First-principles data

Q: What does HSE06 give for monoclinic Mg3AlTe4 in P2/m?
A: The calculated band-gap energy is 2.34 eV.

Q: What does HSE06 give for monoclinic Si35C37 in Pm?
A: The net spin moment is 0.00 μB per atom.

Task: estimate the r²SCAN result for orthorhombic NaAlSe2 in Pna21.
Answer: bulk modulus K 29 GPa

Q: What does r²SCAN give for YTa7O19 in P-6c2?
A: The calculated band-gap energy is 3.80 eV.

Q: What does r²SCAN give for the (0001) facet of hexagonal Hf4In3C2 in P-6m2?
A: The surface energy per unit area is 0.72 J m-2.

Q: What does r2SCAN+rVV10 give for CsTi2Bi2O in P4/mmm (remark: the magnetic order is undecided)?
A: The largest atom-resolved magnetic moment is 0.29 μB, the magnetization is 0.00 T, the magnitude of the spin polarisation of the Fermi-level density of states is 0.00 % and the E(lowest non-FM order) − E(FM) is -1 meV per magnetic atom.

Q: What does r2SCAN+rVV10 give for tetragonal Ca2PbF6 in I4/mmm?
A: The volumetric mass density is 5.12 g/cc, the energy above the convex hull of competing phases is 22 meV per atom and the energy of cohesion is 5.13 eV/atom.

Q: What does r²SCAN give for PrCdPSe in P3m1?
A: The optical dielectric constant calculated with r2SCAN is 9.17.

Task: estimate the r²SCAN result for cubic Sc3Co7Ni5 in Fm-3m.
Answer: volumetric mass density 7.34 g/cc, energy above the convex hull of competing phases 79 meV per atom, energy of cohesion 4.76 eV/atom and DOS at the Fermi level 0.93 per eV per atom

Task: estimate the r²SCAN result for cubic ordered Zr0.5Ti0.5Co in Fm-3m.
Answer: largest atom-resolved magnetic moment 1.47 μB, magnetization 0.36 T, magnitude of the spin polarisation of the Fermi-level density of states 54 % and E(lowest non-FM order) − E(FM) 22 meV per magnetic atom

Task: estimate the r2SCAN+rVV10 result for trigonal BaSrLaIn5As6 in P3m1.
Answer: net spin moment 0.00 μB per atom

Q: What does an optimally tuned hybrid (PBE-based) give for BiScO3 in C2/c?
A: The tuned amount of Fock exchange in the short range is 20.9 % and the spatial spread of the Wannier orbital on which the hybrid functional is tuned is 1.50 Å².

Task: estimate the r²SCAN result for the (111) facet of orthorhombic HfIn in Cmcm.
Answer: work function 4.34 eV

Q: What does r²SCAN give for Dy5Cr(BO3)6 in P-3?
A: The bulk modulus K is 160 GPa.

Q: What does r2SCAN+rVV10 give for tetragonal CdBeSiS4 in I-4?
A: The net spin moment is 0.00 μB per atom.

Q: What does HSE06, as a correction to r2SCAN+rVV10 give for the (001) surface of RbMgAs in P4/nmm?
A: The HSE06-calculated ionization energy (IE) is 1.91 eV and the HSE06 electron affinity of the most stable surface is -0.25 eV.

Task: estimate the r²SCAN result for HfNb3N6 in P21/m.
Answer: G 164 GPa and E 418 GPa

Task: estimate the r2SCAN+rVV10 result for ZnTe in F-43m.
Answer: net spin moment 0.00 μB per atom

Task: estimate the r²SCAN result for Ba2TaMoO6 in Fm-3m.
Answer: bulk modulus K 173 GPa

Task: estimate the r2SCAN+rVV10 result for tetragonal AgGa4As3Se2 in I-4m2.
Answer: bulk modulus K 68 GPa

Q: What does RPBE give for the (001) facet of tetragonal La2Th in I4/mmm?
A: The H adsorption energy (RPBE) is -0.56 eV, the O adsorption energy (RPBE) is -2.57 eV and the ΔE_H* − ΔE_O* (RPBE) is 2.01 eV.

Task: estimate the r2SCAN+D4 result for rhombohedral TaSe in R-3m.
Answer: volumetric mass density 10.13 g/cc, energy above the convex hull of competing phases 61 meV per atom and DOS at the Fermi level 0.34 per eV per atom

Q: What does r²SCAN give for tetragonal Ba3GeO4 in P-4?
A: The net spin moment is 0.00 μB per atom.

Task: estimate the r²SCAN result for orthorhombic zirconia in Pbcn.
Answer: formation enthalpy -3.71 eV/atom
Measurements on ZrO2 (baddeleyite, P21/c) find a formation enthalpy of -262.7 kcal/mol.

Task: estimate the an optimally tuned hybrid (PBE-based) result for orthorhombic AcZrO2N in Pnma.
Answer: tuned amount of Fock exchange in the short range 15.3 % and spatial spread of the Wannier orbital on which the hybrid functional is tuned 2.38 Å²

Q: What does r2SCAN+U give for monoclinic Ba2YMoO6 in C2/m?
A: The volumetric mass density is 6.20 g/cc and the energy above the convex hull of competing phases is -26 meV per atom.

Q: What does a learned potential, on slabs that it relaxed and DFT didn't give for triclinic MgAs2O5 in P-1?
A: The weighted surface energy ⟨γ⟩ from the Wulff construction (slabs optimised with an ML potential, not with DFT) is 0.43 J m-2, the area fraction of the dominant facet family in the Wulff shape (MLIP-relaxed slabs, no DFT relaxation) is 44 %, the flatness of the Wulff construction from slabs optimized with a machine-learned interatomic potential and not with DFT is 1.34, the equilibrium morphology elongation (slabs optimised with an ML potential, not with DFT) is 1.21 and the Wulff shape sphericity (MLIP-relaxed slabs, no DFT relaxation) is 0.82.

Q: What does r²SCAN give for hexagonal Ni2IrPt2 in P63/mmc (remark: the magnetic order is undecided)?
A: The largest atom-resolved magnetic moment is 0.93 μB, the magnetization is 0.00 T, the magnitude of the spin polarisation of the Fermi-level density of states is 0.00 % and the E(lowest non-FM order) − E(FM) is -19 meV per magnetic atom.

Task: estimate the the study of doping limits (r2SCAN, against HSE06's band edges) result for ZnGeN2 in C222.
Answer: p-type Fermi level limit above Ev 1.18 eV and upper limit of the Fermi level under n-type doping, measured down from the CBM -0.16 eV

Task: estimate the HSE06 result for double perovskite La2MgZrO6.
Answer: calculated lowest direct bandgap 5.94 eV

Q: What does r²SCAN give for Ba6Ca6Mg(CO3)13 in R3?
A: The optical dielectric constant calculated with r2SCAN is 2.75.

Q: What does r2SCAN+D4 give for BiPO4 in P21/m?
A: The net spin moment is 0.00 μB per atom.